First-principles data

| Formula | System | Functional | Electron-phonon resistivity at 300 K [micro-ohm cm] | expt. |
|---|---|---|---|---|
| face-centered cubic Ir | uniaxial [001] strain of +3.6%, laterally clamped | r2SCAN meta-GGA | 6.0 | unstrained Ir (Fm-3m): resistivity = 5.3 μΩ cm (293 K) |